Computed values

An oxygen divacancy (VO–VO) in monoclinic hafnia (charge -2, on the O site with 4 Hf at 2.14 to 2.25 Å, atom: Hf with 5 O at 2.07 to 2.33 Å, 2.0 Å from the defect) was studied in DFT (r2SCAN) (remark: the ground state's spin is unsure; the vacancy's electrons may be shared out unevenly), where its net Bader charge on Hf in the ground state equals 1.77 e and its defect-induced change in the Bader charge on hafnium equals -0.88 e.